Simulation summary

Calculations on the (10-10) face of barium molybdenum sulfide (BaMoS3) (space group #194) (5.8 Å film) with PBEsol yield a density of states within about 0.2 eV of the Fermi level of 0.496 states/eV per atom, a spin polarisation near the Fermi level of 71.23 % and a largest spin moment on one atom of 0.868 μB. Calculations on the (010) surface of ZrTiSi2 (space group Pmc21) (10.3 Å film) with LDA yield a density of states within about 0.2 eV of the Fermi level of 0.712 states/eV per atom. With r²SCAN, we obtain for the (11-20) face of lanthanum cobalt germanide (LaCo2Ge) (space group #166) (6.1 Å film) a density of states within about 0.2 eV of the Fermi level of 0.836 states/eV per atom. Calculations on the (110) face of Ta-Mo-Co compound TaMoCo2 (space group #47) (4.3 Å film) with r²SCAN yield a density of states within about 0.2 eV of the Fermi level of 1.273 states/eV per atom. Calculations on a (100) film of WIr (about 11 Å thick) with PBEsol yield a density of states within about 0.2 eV of the Fermi level of 0.712 states/eV per atom. With PBEsol, we obtain for the (100) face of hafnium titanium nitride (HfTiN) (space group #31) (4.7 Å film) a density of states within about 0.2 eV of the Fermi level of 0.996 states/eV per atom. With PBEsol, we obtain for the (11-20) surface of CoAgCu (space group P3m1) (5.3 Å film) (remark: not the ground state) a density of states within about 0.2 eV of the Fermi level of 0.810 states/eV per atom, a spin polarisation near the Fermi level of -53.38 % and a largest spin moment on one atom of 1.824 μB. With PBE, we obtain for the Au-In compound Au3In (space group #139) a density of states within about 0.2 eV of the Fermi level of 0.302 states/eV per atom and a mean Fermi velocity of 10.80 10⁵ m/s. Calculations on iron titanium sulfide (FeTi2S4) (space group #12) with r²SCAN yield a density of states within about 0.2 eV of the Fermi level of 0.482 states/eV per atom. Calculations on the (0001) surface of TaGe2 (space group P6222) (6.7 Å film) with PBEsol yield a density of states within about 0.2 eV of the Fermi level of 0.942 states/eV per atom. With PBE, we obtain for nickel gallium antimonide (Ni2GaSb) (space group #31) a density of states within about 0.2 eV of the Fermi level of 0.316 states/eV per atom. Calculations on the (110) face of titanium niobium carbide (TiNbC2) (space group #123) (8.8 Å film) with r²SCAN yield a density of states within about 0.2 eV of the Fermi level of 0.242 states/eV per atom.